r2SCAN run on CoGaAl2 (No. 63) finished: volume = 13.8 Å³ per atom